compound  functional  remark  elevation of the germanium atom above the sheet's outer plane of atoms with charge +1 [Å]  q_Bader(Ge), charge state +1 [e]  total spin moment, charge state 0 [μB]  nearest-neighbor Ge–Se distance in charge state 0 [Å]  elevation of the germanium atom above the sheet's outer plane of atoms with charge 0 [Å]  q_Bader(Ge), charge state 0 [e]
isolated germanium adatom on an unsupported 2H-MoSe2 monolayer  DFT-HSE06  such sites, shapes and spins missed their lab check  1.94  0.60  2  2.45  2.43  0.19